DFT results

Calculations on a free-standing (001) film of 6 cation layers cut from polar orthorhombic (Pca21) HfO2 (polar axis c, with 2 × (O added as a peroxide) on each face per 26 Å² cell, faces named by its polarization as cut) with one-shot HSE06 on r²SCAN+rVV10 orbitals and geometries (remark: not checked against measurements; the film left that phase as it relaxed, and what it became depends on the search) yield a slab energy in excess of the bulk crystal and free O2 at 0 K, divided by the total area of both surfaces of 1.993 J/m2 and a ΔE vs. bulk m-phase (P21/c) and free O2 at 0 K of 615.2 meV per cation.
With one-shot HSE06 on r²SCAN+rVV10 orbitals and geometries, we obtain for a free-standing (111) slab of polar orthorhombic (Pca21) Hf0.5Zr0.5O2 with 5 cation layers (polar axis c, Hf and Zr in alternate planes, with 6 H2O taken up on each face per 45 Å² cell) (remark: not checked against measurements; includes the effect of the field from its faces' net charge) a slab energy in excess of the bulk crystal and free H2O at 0 K, divided by the total area of both surfaces of -0.433 J/m2 and a ΔE vs. bulk m-phase (P21/c) and free H2O at 0 K of -56.5 meV per cation.
With r²SCAN on r²SCAN+rVV10 geometries, we obtain for a free-standing (111) slab of polar orthorhombic (Pca21) ZrO2 with 5 cation layers (polar axis c, with 4 HF taken up on each face per 46 Å² cell) (remark: not checked against measurements; includes the effect of the field from its faces' net charge) a slab energy in excess of the bulk crystal and free HF at 0 K, divided by the total area of both surfaces of -0.916 J/m2, a ΔE vs. bulk m-phase (P21/c) and free HF at 0 K of -211.6 meV per cation and a reaction energy per HF taken up by the bare film (negative if exothermic) of -1.617 eV.